Computed values

crystal	method	remark	heat of formation [eV atom⁻¹]
chalcopyrite LiInTe2	LDA	doubtful: it includes the strain energy of another functional's geometry	-0.57